Simulation summary

At the PBE+D3(BJ) level, SnZrHfTe₆ in P3m1 shows a density of states within about 0.2 eV of the Fermi level of 0.341 states/eV per atom.